Within r²SCAN, NbFePd4 (Cmmm) is found to have a total magnetic moment per atom of 0.00 Bohr magnetons per atom.